{"compound": "lanthanum aluminum germanide (LaAlGe)", "space_group": "No. 109", "system": "0.5 GPa", "method": "DFT (PBEsol)", "volume change [%]": -0.628}
{"compound": "AlBNP", "space_group": "No. 156", "system": "2 GPa", "method": "DFT (PBEsol)", "volume change [%]": -1.129}
{"compound": "Ti2CS", "space_group": "P63/mmc", "system": "at 2.5 GPa", "method": "DFT (PBEsol)", "volume change [%]": -1.230}
{"compound": "Na2HgO2", "space_group": "No. 139", "system": "2.5 GPa", "method": "DFT (PBEsol)", "volume change [%]": -4.852}
{"compound": "calcium carbodiimide (CaCN2)", "space_group": "No. 166", "system": "2 GPa", "method": "DFT (PBEsol)", "volume change [%]": -2.679}
{"compound": "O3-type sodium cobalt oxide", "system": "5 GPa", "method": "DFT (PBEsol)", "volume change [%]": -3.053}
{"compound": "NaZnSb", "space_group": "P4/nmm", "system": "at 3 GPa", "method": "DFT (PBEsol)", "volume change [%]": -7.276}
{"compound": "Ta2Si", "space_group": "I4/mcm", "system": "at 8 GPa", "method": "DFT (PBEsol)", "volume change [%]": -3.233}
{"compound": "delta′-niobium(III) nitride", "system": "12 GPa", "method": "DFT (PBEsol)", "volume change [%]": -3.223}
{"compound": "LiPN2", "space_group": "I-42d", "system": "at 10 GPa", "method": "DFT (PBEsol)", "volume change [%]": -6.123}
{"compound": "zircon-type LuVO4", "space_group": "I41/amd", "system": "at 9 GPa", "method": "DFT (PBEsol)", "volume change [%]": -5.229}
{"compound": "Li2CN2", "space_group": "I4/mmm", "system": "at 3 GPa", "method": "DFT (PBEsol)", "volume change [%]": -5.541}
{"compound": "NbSiAs", "space_group": "No. 129", "system": "6 GPa", "method": "DFT (PBEsol)", "volume change [%]": -3.299}
{"compound": "γ-titanium monoaluminide", "system": "4 GPa", "method": "DFT (PBEsol)", "volume change [%]": -3.065}
{"compound": "Pt2Al3", "space_group": "No. 164", "system": "20 GPa", "method": "DFT (PBEsol)", "volume change [%]": -9.251}
{"compound": "CdCl2", "space_group": "R-3m", "system": "at 6 GPa", "method": "PBE+D3(BJ)", "volume change [%]": -15.00}
{"compound": "hcp Sc", "space_group": "P63/mmc", "system": "at 1.5 GPa", "method": "DFT (PBEsol)", "volume change [%]": -2.448}
{"compound": "AlB2-type VB2", "space_group": "P6/mmm", "system": "at 15 GPa", "method": "DFT (PBEsol)", "volume change [%]": -4.516}
{"compound": "alpha-quartz silicon(IV) oxide", "space_group": "No. 152", "system": "4 GPa", "method": "DFT (PBEsol)", "volume change [%]": -9.392}
{"compound": "α-nickel sulphide", "system": "15 GPa", "method": "DFT (PBEsol)", "volume change [%]": -7.515}
{"compound": "rutile tin(IV) oxide", "space_group": "No. 136", "system": "3 GPa", "method": "DFT (PBEsol)", "volume change [%]": -1.530}
{"compound": "hcp titanium", "system": "4.5 GPa", "method": "DFT (PBEsol)", "volume change [%]": -3.476}
{"compound": "MgBe2N2", "space_group": "P-3m1", "system": "at 3 GPa", "method": "DFT (PBEsol)", "volume change [%]": -1.506}
{"compound": "CsNaS", "space_group": "P4/nmm", "system": "at 1 GPa", "method": "DFT (PBEsol)", "volume change [%]": -3.816}
{"compound": "wurtzite CdS", "space_group": "P63mc", "system": "at 4 GPa", "method": "DFT (PBEsol)", "volume change [%]": -5.538}
{"compound": "niccolite (nickel monoarsenide)", "system": "4 GPa", "method": "DFT (PBEsol)", "volume change [%]": -2.406}
{"compound": "ScGaN2", "space_group": "No. 156", "system": "15 GPa", "method": "DFT (PBEsol)", "volume change [%]": -8.443}
{"compound": "sodium azide (NaN3)", "space_group": "No. 166", "system": "2.5 GPa", "method": "DFT (r2SCAN)", "volume change [%]": -7.584}
{"compound": "α-aluminium trifluoride", "space_group": "No. 167", "system": "10 GPa", "method": "DFT (PBEsol)", "volume change [%]": -15.85}
{"compound": "AlB2-type TaB2", "space_group": "P6/mmm", "system": "at 9 GPa", "method": "DFT (PBEsol)", "volume change [%]": -2.643}
{"compound": "yttrium hypocarbide (Y2C)", "space_group": "No. 166", "system": "6 GPa", "method": "DFT (PBEsol)", "volume change [%]": -8.008}
{"compound": "palladium ditelluride (PdTe2)", "space_group": "No. 164", "system": "1 GPa", "method": "DFT (PBEsol)", "volume change [%]": -1.422}